Calculated properties

AuCuIn2Se4 [I-4] by DFT (PBEsol) => formation energy per atom -0.33 eV per atom